Calculations on BaCu2GeS4 (P3_121) (+0.8% biaxial strain in the (0001) plane) with PBEsol (remark: doubtful) yield a static dielectric constant of 11.8. With PBEsol, we obtain for SrTiF6 (Fm-3m) a calculated minimum vertical band gap of 4.916 eV. Calculations on Ru2NiAl3 (Cmmm) (on the lattice of Ru2PtAl3) with HISS+SOC yield a calculated electronic band gap of 0.00 eV. Calculations on K4Li4Te3Se (Pm) with PBEsol yield a longitudinal sound velocity vl (polycrystalline) of 3.575 km/s, a vt (polycrystal) of 2.115 km/s and a Debye temperature derived from elastic moduli of 233.0 K. With r²SCAN+rVV10+SOC, we obtain for Sn3Se4TeS (Cm) (remark: doubtful) a CBM effective mass of 0.32 m_e. With HSE06+D3, we obtain for AlBr2I (P-1) a volume of 40.6 Å3/atom. With r2SCAN, we obtain for In2GaAs2Bi (Cm) (on the lattice of In2GaAs2Sb) a calculated electronic band gap of 0.00 eV. With HSE06, we obtain for Ni6Ge2Si (P-6) (remark: doubtful: it relaxed to a cell whose proportions differ from the given one's by over 8%) a near-Fermi-level density of states (DOS, window half-width ≈ 0.2 eV) of 0.188 states/eV per atom.